Calculated properties

- rhombohedral ordered Al₁.₅In₀.₅S₃ (R3): DFT-PBEsol hole effective mass (harmonic mean over directions) 0.653 m_0, polycrystalline shear modulus in the Voigt-Reuss-Hill approximation 45.73 GPa, Young's modulus (Voigt–Reuss–Hill average) 118.4 GPa, maximum zone-centre phonon frequency ω_max of the modelled cell 389.4 cm⁻¹, formation energy referenced to the R-3c phases of Al₂S₃ and In₂S₃ 14.87 meV/atom, Poisson's ratio (Voigt–Reuss–Hill average) 0.294
- trigonal Ti₂NbAlC₂ (P3m1), W_Nb (6-fold site), 1 out of 8: MACE-MPA-0 (machine-learned potential) substitution energy 1.07 eV
- hexagonal ReFe₃ (P6₃/mmc), (0001) face, 4.0 Å thin film: DFT-PBE (remark: doubtful) work function Φ 5.01 eV
- trigonal ordered Sn₀.₂₅Ge₀.₇₅ (P-3m1), (10-10) face, H-passivated thin film, t = 7.2 Å: DFT-PBEsol electron affinity 3.81 eV
- cubic strontium tin oxide (Pm-3m): DFT-PBEsol calculated energy gap 1.30 eV [observed: SrSnO3 (orthorhombic perovskite, Pnma): band gap 4.27 eV (indirect)]
- hexagonal ordered W₀.₅Mo₀.₅Se₂ (P-6m2), Se_W⁰, relative to the pure elements, supercell of 24 atoms: MACE-MPA-0+D3(BJ) (machine-learned potential) defect formation energy 3.61 eV
- cubic ordered Si₀.₁₂₅Ge₀.₈₇₅ (P-43m): GFN1-xTB (tight binding) bulk modulus B_0 69 GPa
- orthorhombic GaAl₂PAs₂ (Imm2), (010) face, 18.0 Å thin film: LAK electron affinity 3.97 eV
- Mn2SbBi (P-6m2), (11-20) surface, 8.4 Å film: WC D(E) averaged from about 0.2 eV below to about 0.2 eV above E_F 0.576 states/eV per atom, DOS spin polarization near E_F -11.12 %, largest on-site spin moment 3.994 Bohr magnetons
- PbTe (Fm-3m), (110) surface, 18.1 Å film: DFT-PBE IP 4.61 eV [observed: PbTe (Fm-3m): ionisation energy 5 eV (sum of gap and electron affinity)]
- NbVO5 (Cm), (010) surface, 5.6 Å film: hybrid DFT (HSE06) IP 7.58 eV
- CuPt-type GaAs₀.₅Sb₀.₅, P_As, 1 out of 7: MACE-MPA-0 (machine-learned potential) substitution energy -0.04 eV
- monoclinic GeSiN₂O (Cm), V_Ge⁰, biaxial ε_∥ = -1.5%, (001) plane in the ordered lattice's basis, cell size 35 atoms: DFT-PBE (remark: doubtful) M_tot per cell 2 Bohr magnetons
- rhombohedral GeBiSbTe₄ (R3m), sheet, 1 ML: r²SCAN+rVV10 calculated energy gap 0.54 eV [observed: bulk GeBiSbTe4 (trigonal, R-3m): band gap 0.2 eV]
- VPBr (P63mc), sheet, 1 layer: DFT (LDA) net magnetization 0.09 Bohr magnetons per atom
- SnSi3CGe3 (R3m), neutral Ge vacancy (site 1 of 3), 32-atom cell, from the pure elements: DFT-PBEsol (remark: doubtful: it includes the strain energy of another functional's geometry) defect formation energy 2.83 eV
- monoclinic Li₂CdSiO₄ (C2/m), with -2.4% equibiaxial strain parallel to (001) in the ordered crystal's frame: revTPSS calculated width of the largest electronic gap close to E_F 2.287 eV, calculated energy of the lowest unoccupied state relative to the highest occupied state 2.287 eV
- tetragonal Ca₃Cu₂O₄Cl₂ (I4/mmm), (101) face, 7.6 Å thin film: DFT-PBEsol (remark: doubtful: it includes the strain energy of another functional's geometry) γ_surf 1.08 J m⁻²
- trigonal Al₂GaP₂As (P3m1), (11-20) face, 5.9 Å thin film: DFT (r2SCAN) (remark: doubtful: it includes the strain energy of another functional's geometry) γ_surf 0.98 J m⁻²
- cubic dipotassium sulfide (Fm-3m), (111) face, 8.6 Å thin film: HSEsol calculated energy gap 2.87 eV
- trigonal HfZrTiSe₆ (P3m1): rev-vdW-DF2 (remark: doubtful: it includes the strain energy of another functional's geometry) formation energy per atom -1.27 eV atom⁻¹
- monoclinic magnesium titanium trioxide (C2/m), V_O⁰ (5-fold site), supercell of 30 atoms: DFT (r2SCAN) average outward displacement of the defect's nearest neighbors 0.058 Å, maximum host-atom displacement Δr_max 0.073 Å
- rhombohedral Zn₅S₂Se₂Te (R3m), (11-20) face, 6.1 Å thin film: DFT-PBE nearest-neighbor distance averaged over all atoms 2.373 Å, height difference between the highest and lowest nuclei in the film 4.788 Å, shortest nearest-neighbor distance 2.271 Å
- monoclinic Al₄N₃F₃ (C2), (100) face, 16.4 Å thin film: DFT-PBEsol electron affinity 3.23 eV